DFT results

one adsorbed N atom on an Al(100) substrate by GGA-PBEsol (remark: not checked against measurements) → energy of adsorption from the free atom (negative for stable adsorption) -6.657 eV
single Pt adatom on Cu(100) with both in-plane lattice constants reduced by 3% by GGA-PBEsol (remark: the same calculation in r2SCAN+rVV10 missed its lab check on metal adatoms) → energy of adsorption from the free atom (negative for stable adsorption) -5.525 eV